Calculated properties

r2SCAN+rVV10 run on monoclinic W3Se10 (C2) finished: magnetic moment = 0.00 μB per atom
r²SCAN run on Mg15HfBeSi15As24P8 (P1), (110) surface finished: surface energy = 0.78 J/m²
r2SCAN+rVV10 run on trigonal Sc7PbB12Bi (P3m1) finished: volume = 12.4 Å³ per atom
r2SCAN+rVV10 run on Ge3MoTe3O2F16 (C2) finished: density = 4.62 g/cm³, cohesive energy = 4.10 eV/atom
r²SCAN run on triclinic Ca2Zr3O8(10-2) surface (P-1) finished: surface energy = 0.97 J/m²
HSEsol run on rhombohedral KLi2Sr4Si2Cl3 (R-3m) finished: calculated least direct gap = 0.65 eV, density = 2.88 g/cm³, energy above competing phases = -8 meV/atom
HSE06 run on cubic Y4Hf3N8 (P4132) finished: calculated band gap = 1.80 eV
HSE06 run on monoclinic Ga2Cr(BO3)3 (C2/c) finished: calculated band gap = 4.71 eV